hybrid DFT (HSE06) predicts that O8SnZr3 in Immm, No. 71 (remark: doubtful: it includes the strain energy of another functional's geometry) has an E_mix (ref. SnO2 and ZrO2, both P42/mnm) of 18.58 meV atom⁻¹.